When TiNb₂Mo₅ (I4/mmm, #139) is calculated with SCAN+rVV10 (remark: doubtful), the mixing energy relative to Ti₃Mo₅ and Nb₃Mo₅ in the Im-3m structure is -6.749 meV atom⁻¹.